Simulation summary

| crystal | functional | remark | result |
|---|---|---|---|
| P42/mnm GeO2(100) on P42/mnm TiO2(100) | r2SCAN+rVV10 with HSE06 band edges | - | ΔEv (GeO2 relative to TiO2) -0.181 eV; ΔEc (GeO2 relative to TiO2) 0.194 eV |
| OsP2(101)/Si(100) heterojunction | r2SCAN+rVV10 with HSE06 band edges | - | ΔEv (OsP2 relative to Si) -0.442 eV; ΔEc (OsP2 relative to Si) -0.181 eV |
| LaSeF(0001)/PbSe(111) heterojunction | r2SCAN+rVV10 with HSE06 band edges | - | ΔEv (LaSeF relative to PbSe) -1.17 eV; ΔEc (LaSeF relative to PbSe) 0.968 eV |
| R-3m Ge4As2Te7(0001) on I4/mmm Sr4P2O(101) | r2SCAN+rVV10 with HSE06 band edges | - | ΔEv (Ge4As2Te7 relative to Sr4P2O) 0.374 eV |
| cubic LaAlO3(110)/CdZnTe2(100) [zincblende (110)] heterojunction | r2SCAN+rVV10 with HSE06 band edges | - | ΔEv (LaAlO3 relative to CdZnTe2) -3.00 eV; ΔEc (LaAlO3 relative to CdZnTe2) 0.341 eV |
| TiO2(112) (I41/amd)/Si3Ge(110) [diamond structure (100)] heterojunction | r2SCAN+rVV10 with HSE06 band edges | - | ΔEv (TiO2 relative to Si3Ge) -3.48 eV; ΔEc (TiO2 relative to Si3Ge) -0.714 eV |
| R-3m LaCuO2(01-12) on R-3m CuGaO2(01-12) | r2SCAN+rVV10 with HSE06 band edges | - | ΔEv (LaCuO2 relative to CuGaO2) -1.11 eV; ΔEc (LaCuO2 relative to CuGaO2) 0.270 eV |
| AgScSe2(10-12)/RbTbS2(10-14) heterojunction, lattice match 2 | r2SCAN+rVV10 with HSE06 band edges | 4f levels left out | ΔEv (AgScSe2 relative to RbTbS2) 0.960 eV; ΔEc (AgScSe2 relative to RbTbS2) -0.815 eV |
| Ag3PS4(110)/MgGeN2(100) heterojunction | r2SCAN+rVV10 with HSE06 band edges | - | ΔEv (Ag3PS4 relative to MgGeN2) 0.987 eV; ΔEc (Ag3PS4 relative to MgGeN2) -0.883 eV |
| ilmenite-type CaSnO3(10-14)/CuGaSe2(110) heterojunction, lattice match 2 | r2SCAN+rVV10 with HSE06 band edges | - | ΔEv (CaSnO3 relative to CuGaSe2) -2.85 eV; ΔEc (CaSnO3 relative to CuGaSe2) 0.589 eV |
| LaBO3(101)/Bi12SiO20(100) heterojunction | r2SCAN+rVV10 with HSE06 band edges | - | ΔEv (LaBO3 relative to Bi12SiO20) -0.724 eV; ΔEc (LaBO3 relative to Bi12SiO20) 2.64 eV |
| BaTe(100)/Ba2OTe(001) heterojunction | r2SCAN+rVV10 with HSE06 band edges | - | ΔEv (BaTe relative to Ba2OTe) 0.318 eV; ΔEc (BaTe relative to Ba2OTe) -0.0541 eV |
| trigonal La2O3(01-11)/CdP2(100) heterojunction | r2SCAN+rVV10 with HSE06 band edges | - | ΔEv (La2O3 relative to CdP2) -2.15 eV; ΔEc (La2O3 relative to CdP2) 1.00 eV |
| PdSe(100)/Mg2Si(111) heterojunction | r2SCAN+rVV10 with HSE06 band edges | - | ΔEv (PdSe relative to Mg2Si) -0.452 eV; ΔEc (PdSe relative to Mg2Si) -0.0813 eV |
| P63mc MgTe(10-10) on Fm-3m CaTe(100) | r2SCAN+rVV10 with HSE06 band edges | - | ΔEv (MgTe relative to CaTe) -0.391 eV; ΔEc (MgTe relative to CaTe) 0.698 eV |
| Cu2CdSnS4(103)/ScAl3N4(010) [wurtzite (11-20)] heterojunction | r2SCAN+rVV10 with HSE06 band edges | - | ΔEv (Cu2CdSnS4 relative to ScAl3N4) 1.44 eV; ΔEc (Cu2CdSnS4 relative to ScAl3N4) -2.53 eV |
| BaWO4(001)/GaAs(100) heterojunction | r2SCAN+rVV10 with HSE06 band edges | - | ΔEv (BaWO4 relative to GaAs) -4.56 eV; ΔEc (BaWO4 relative to GaAs) 0.351 eV |
| P42/nmc Zn3P2(101) on C2/c PrNbO4(22-1) | r2SCAN+rVV10 with HSE06 band edges | 4f levels left out | ΔEv (Zn3P2 relative to PrNbO4) 3.47 eV; ΔEc (Zn3P2 relative to PrNbO4) -0.594 eV |
| Pnma YF3(101) on P-3m1 MgBr2(0001) | r2SCAN+rVV10 with HSE06 band edges | - | ΔEv (YF3 relative to MgBr2) -2.81 eV; ΔEc (YF3 relative to MgBr2) 2.04 eV |
| CuInSe2(103)/AgInSe2(101) heterojunction | r2SCAN+rVV10 with HSE06 band edges | - | ΔEv (CuInSe2 relative to AgInSe2) 0.413 eV; ΔEc (CuInSe2 relative to AgInSe2) 0.272 eV |
| Fm-3m CaF2(110) on P-4m2 HgCdTe2(100) [zincblende (110)], fit 3 | r2SCAN+rVV10 with HSE06 band edges | - | ΔEv (CaF2 relative to HgCdTe2) -5.28 eV; ΔEc (CaF2 relative to HgCdTe2) 3.78 eV |
| monoclinic Ga2O3(100)/Rh2S3(100) heterojunction | r2SCAN+rVV10 with HSE06 band edges | - | ΔEv (Ga2O3 relative to Rh2S3) -2.90 eV; ΔEc (Ga2O3 relative to Rh2S3) 0.125 eV |
| BaZrO3(110)/Rb2PtCl6(110) heterojunction | r2SCAN+rVV10 with HSE06 band edges | - | ΔEv (BaZrO3 relative to Rb2PtCl6) 0.641 eV; ΔEc (BaZrO3 relative to Rb2PtCl6) 2.30 eV |
| AlGa3N4(010) [wurtzite (11-20)]/tetragonal BaTiO3(110) heterojunction | r2SCAN+rVV10 with HSE06 band edges | - | ΔEv (AlGa3N4 relative to BaTiO3) 1.83 eV; ΔEc (AlGa3N4 relative to BaTiO3) 2.27 eV |
| Pnma CaSc2O4(100) on I-42d AgGaTe2(103) | r2SCAN+rVV10 with HSE06 band edges | - | ΔEv (CaSc2O4 relative to AgGaTe2) -1.75 eV; ΔEc (CaSc2O4 relative to AgGaTe2) 2.38 eV |
| CaCN2(01-12)/CaSc2O4(001) heterojunction | r2SCAN+rVV10 with HSE06 band edges | - | ΔEv (CaCN2 relative to CaSc2O4) 0.432 eV; ΔEc (CaCN2 relative to CaSc2O4) 0.0901 eV |
| NaF(100)/hexagonal BN(0001) heterojunction | r2SCAN+rVV10 with HSE06 band edges | - | ΔEv (NaF relative to BN) -1.98 eV; ΔEc (NaF relative to BN) 1.34 eV |
| ZnO(10-10)/BaO2H2(001) heterojunction | r2SCAN+rVV10 with HSE06 band edges | - | ΔEv (ZnO relative to BaO2H2) 0.628 eV; ΔEc (ZnO relative to BaO2H2) -3.33 eV |
| ScAlN2(010) [wurtzite (10-10)]/ScNbO4(010) heterojunction | r2SCAN+rVV10 with HSE06 band edges | - | ΔEv (ScAlN2 relative to ScNbO4) 2.52 eV; ΔEc (ScAlN2 relative to ScNbO4) 1.60 eV |
| BaHfN2(001)/InGaAs2(001) [zincblende (100)] heterojunction | r2SCAN+rVV10 with HSE06 band edges | - | ΔEv (BaHfN2 relative to InGaAs2) -0.767 eV; ΔEc (BaHfN2 relative to InGaAs2) 0.817 eV |
| Fm-3m PbS(110) on Fd-3m Ge(100), fit 4 | r2SCAN+rVV10 with HSE06 band edges | - | ΔEv (PbS relative to Ge) -0.338 eV; ΔEc (PbS relative to Ge) -0.566 eV |
| CuInS2(103)/Cs2S(100) heterojunction | r2SCAN+rVV10 with HSE06 band edges | - | ΔEv (CuInS2 relative to Cs2S) 0.0219 eV; ΔEc (CuInS2 relative to Cs2S) -2.01 eV |